[HSE06] Zr6PtSb2 (space group P-62m), +3.6% biaxial strain in the (11-20) plane: softest optical mode frequency at q = 0 (negative if unstable) = 91.57 1/cm
[r2SCAN] Sc2InAlN4 (space group P2/m): distance from indium to the closest atom in its first coordination shell = 2.256 Å, d_max from In to its first coordination shell = 2.262 Å
[PBEsol] AuTaF6 (space group P42/mcm): conduction-band effective mass = 0.67 m_e
[PBEsol] GaAlB2N4 (space group Amm2), -0.75% biaxial strain parallel to (001) (remark: without LO-TO splitting): highest optical phonon frequency at Γ = 949 1/cm
[HSE03] Sc3Co2Ga (space group P4/mmm) (remark: doubtful): softest optical mode frequency at q = 0 (negative if unstable) = 116.7 1/cm
[HSE06] gamma-TiCu, -2.4% biaxial strain parallel to (100): softest optical mode frequency at q = 0 (negative if unstable) = 183.5 1/cm
[LDA] AuAg3 (space group I4/mmm), -3% biaxial strain parallel to (001): near-Fermi-level density of states (DOS, window half-width ≈ 0.2 eV) = 0.261 states/eV per atom, ⟨v_F⟩ = 12.91 10⁵ m/s
[PBEsol] Ga2ZnGeO6 (space group R3): E_form = -1.77 eV/atom
[MACE-MPA-0 (machine-learned potential)] MnNi5 (space group Cmmm): compression modulus = 184 GPa
[M06] Mg2Al2S3Te2 (space group P-3m1): calculated lowest direct bandgap = 4.356 eV
[r2SCAN] Ba3Sb2O8 (space group R-3m), +2.4% biaxial strain in the (0001) plane, other dimensions held: softest optical mode frequency at q = 0 (negative if unstable) = -52.30 1/cm
[r²SCAN+D3(BJ)] KMg2BO3Br2 (space group R32): mean electronic dielectric constant ε_∞ = 2.298, directionally averaged long-wavelength refractive index = 1.516, n_e − n_o = 0.002